Crystal, Symmetry, Case, Functional, Remark, Result
ordered Ga0.6Al0.4As0.2P0.6Sb0.2, "C2, No. 5", -, PBEsol, doubtful, hole effective mass (harmonic mean over directions) 0.221 mₑ
Na3BrI2, "I4/mmm, No. 139", -, BLYP, -, hole effective mass (harmonic mean over directions) 0.922 mₑ
ordered WSe0.5Te1.5, "P2/m, No. 10", "isolated sheet, 1 ML", r²SCAN, -, hole effective mass (harmonic mean over directions) 0.426 mₑ
At2Br, C2, "sheet, 2 layers", rVV10, -, hole effective mass (harmonic mean over directions) 0.852 mₑ
ordered ZrS1.75Se0.25, "Cm, No. 8", -, LDA, -, hole effective mass (harmonic mean over directions) 0.335 mₑ; Voigt–Reuss–Hill shear modulus 30.51 GPa; isotropic Young's modulus in the Voigt–Reuss–Hill (VRH) scheme 74.28 GPa; Hill-averaged Poisson ratio 0.217
Fr2AsOF5, "I4mm, No. 107", -, r²SCAN, doubtful, hole effective mass (harmonic mean over directions) 2.829 mₑ
Ca2PbBr6, "P-31m, No. 162", -, LDA, doubtful, hole effective mass (harmonic mean over directions) 0.752 mₑ
Ag6AsPSe8, "Pm, No. 6", -, r²SCAN, -, "hole effective mass (harmonic mean over directions) 1.048 mₑ; Voigt–Reuss–Hill shear modulus 11.80 GPa; isotropic Young's modulus in the Voigt–Reuss–Hill (VRH) scheme 32.25 GPa; enthalpy of mixing ΔH_mix from the Pmn21 end members Ag3PSe4 and Ag3AsSe4 0.756 meV atom⁻¹; Hill-averaged Poisson ratio 0.366; speed of sound (longitudinal, polycrystalline) 3.107 km/s"
Zr2TiS6, "C2/m, No. 12", -, vdW-DF-cx, -, hole effective mass (harmonic mean over directions) 0.600 mₑ
ordered Sr0.5Ca0.5CrO4, "C2/m, No. 12", -, PBEsol, -, hole effective mass (harmonic mean over directions) 3.097 mₑ; enthalpy of mixing ΔH_mix from the Imma end members CaCrO4 and SrCrO4 0.482 meV atom⁻¹
mercury diiodide, "I41/amd, No. 141", "isolated sheet, 1 ML", LDA, -, hole effective mass (harmonic mean over directions) 0.754 mₑ
Pb3Sn2SeTe4, Imm2, -, PBEsol, doubtful: the gap is so narrow that the bands may be inverted, hole effective mass (harmonic mean over directions) 0.085 mₑ